Computed values

[HSE06] a Ga vacancy near the interface of SiO2 on the polar faces of Al0.25Ga0.75N, 3.2 Å into the Al0.25Ga0.75N from interface 1, the metal face, (0001), of Al0.25Ga0.75N against SiO2, at a site bonded to 4 N (remark: one site in one model; a broken-symmetry spin state; this method missed its lab check): trap energy E_T − E_V for the +1/0 transition, with respect to the Al0.25Ga0.75N valence band = 0.93 eV, energy from the +1/0 defect transition level up to the Al0.25Ga0.75N CBM = 2.79 eV, E_t − E_v (+1/0), a-SiO2 = 1.87 eV, energy from the +1/0 transition level up to the amorphous SiO2 CBM = 5.60 eV
[B3LYP-D4/C-PCM] InN cluster model In(NH2)2(NH3)-NHIn(NH2)2(NH3) in the intermediate state of its In–N bond-breaking reaction with F⁻ in water, 3 further explicit waters, etchant at 1 mol/L, a path on which the metal first binds the new group; at this point: with the bond whole and a new group other than water on the metal: d(In–N) for the bond to the leaving group = 2.287 Å
[LAK ΔSCF on r2SCAN geometries] amorphous In-Ga-Zn-O (In:Ga:Zn = 3:1:1), Ga atom (neighbours O at 1.82, 1.88 and 1.92 Å; H at 1.62 Å; nearest metal Ga at 3.09 Å; 1.62 Å from the defect) at an O vacancy holding two H (charge +2; as one H on metal and a hydroxyl; the missing O was bonded to 2 In and 1 Ga; nearest metals Ga at 1.7 Å, In at 2.3 Å, In at 2.9 Å, In at 3.3 Å and Zn at 3.4 Å) (remark: not checked against measurements; a learned potential made the glass; includes a lasting rearrangement of the glass; without the cell's charged background, about 0.2 eV higher per unit of positive charge): Ga 2p binding energy relative to the average for gallium in the defect-free film = 0.68 eV
[RPBE on r2SCAN+rVV10 geometries] orthorhombic (Pca2_1) Hf0.5Zr0.5O2(001) ferroelectric capacitor with Mo(110) electrodes at zero bias, 8 cation planes thick, ordered alloy, bcc Mo strained to fit the film, abrupt single-domain model, polarization counted from cubic fluorite, polarized from bottom to top, with one added O atom in the bottom electrode, one per 79 Å², neutral cell (remark: not checked against measurements): oxygen insertion energy referenced to O2 at 0 K, uncorrected = -1.17 eV
[rev-vdW-DF2] gaseous Lu(C8H17N2)3 (C8H17N2 has SMILES CC[N-]C(C)=NC(C)(C)C), from the crystal with space group P21/c, 4 formula units per primitive cell, hypothetical packing copied from the Gd analogue: dipole moment = 0.44 D, average lutetium–nitrogen bond length = 2.302 Å
[r2SCAN] Ga substituted at the Ti position in non-crystalline Ti42Si8N50, averaged over the different sites (remark: not checked against measurements; a learned potential made the glass; sites were chosen for an easy hop of the host's atom): barrier to jump into a neighbouring Ti vacancy = 0.62 eV
[rev-vdW-DF2//r2SCAN+rVV10] uncovered In0.5Ga0.5As (110) crystal face, etch step *InF + HF(g) → *InF-F + H (on 1 As) (HF splitting its H-F bond; once the site has reacted with 1 HF), 1.46 nm² slab model (remark: not checked against measurements; other bonds change too; the alloy is an ordered stand-in; the product isn't quite the equation's): energy of the product state with respect to the non-interacting reactants = -0.56 eV
[r2SCAN on HSE06 geometries] rutile (titania), F_O-Al_Ti complex, charge -1, spin 1/2, about C1 symmetry, nucleus: Ti with 6 O at 1.88 to 2.06 Å, 2.89 Å from the atom with the most spin (remark: not checked against measurements): e²qQ/h of ⁴⁷Ti = 17.3 MHz
[LDA] nonpolar Pbcn phase of HfO2 with 3.12% cation-site Y and 1.56% anion-site H substitution, fully relaxed Hf31YO63H supercell, one special quasi-random structure (remark: not checked against measurements): min(a_pc, b_pc, c_pc) = 4.906 Å, intermediate-length cell edge in the pseudocubic setting = 5.143 Å, longest cell edge in the pseudocubic setting = 5.620 Å
[ωB97M-V/C-PCM//B3LYP-D4] hydrolysis of the Si–N bond in the silicon nitride cluster model SiF3-NHSiH3 by water in aqueous solution, microsolvated with 1 extra H2O, in neat H2O, associative (via adduct) (remark: this method missed its lab check): relative Gibbs energy of the pre-reactive complex (25 °C, separated reactants as zero) = 18.2 kJ mol⁻¹, Gibbs free energy change at 25 °C from the separated reactants to transition state 1 (Si-O bond-forming step) = 19.2 kJ mol⁻¹, ΔG of the first intermediate (adduct) vs. separated reactants at 25 °C = 14.1 kJ mol⁻¹, relative Gibbs energy of TS2 (2 H transfers, 25 °C, separated reactants = 0) = 67.4 kJ mol⁻¹, Gibbs energy ΔG of the 2nd intermediate (addition complex) relative to the infinitely separated reactants at 25 °C = -20.4 kJ mol⁻¹, Gibbs energy ΔG of the post-reactive complex relative to the reactants at infinite separation (25 °C) = -42.5 kJ mol⁻¹
[r2SCAN+rVV10] H-covered Si0.5Ge0.5(100) surface (2×1, 1 H on each dimer atom), etch step (*GeH)(*Si)2SiH + H2O2(g) → (*Si)2SiH(OH) + *GeH(OH) (H2O2 breaking the Si-Ge dimer bond), 1.22 nm² surface cell, reaction at Si breaking its 2.46 Å bond, initial-state bond distances 1.49 Å (H), 2.35 Å (Si), 2.36 Å (Si) and 2.46 Å (Ge) (remark: one random arrangement of the alloy): change in perpendicular dipole moment per cell from the starting surface to the end of the step (positive towards the vacuum, any evolved gas removed) = -0.01 e Å
[transition-state theory on rev-vdW-DF2//r2SCAN+rVV10] (10-10) surface of ruthenium carrying 1.1 Cl per nm² on the terrace, etch step *RuO3 + *Cl → RuO3Cl(g) (the Ru is an adatom, and takes Cl from the terrace), A = 0.92 nm² per surface cell (remark: not checked against measurements; its electronic state is in doubt; r2SCAN+rVV10's magnetism here may be an artefact; the products lie above the transition state; the saddle may be that of another motion): log10(k/s⁻¹) for barrier crossing at 25 °C = 3.7, log10(k/s⁻¹) for barrier crossing at 250 °C = 7.6, log10(k/s⁻¹) for barrier crossing at 600 °C = 9.6